Simulation summary

At the DFT (PBE) level, VSiC2 (space group #156) shows an electronic DOS in a window of about ±0.2 eV centered on the Fermi energy of 0.433 states/eV per atom.
According to DFT (PBE), Cu substituting for Pd in PtPdSi (space group F-43m) (1 in 8) has an electronic DOS in a window of about ±0.4 eV centered on the Fermi energy of 0.407 states/eV per atom.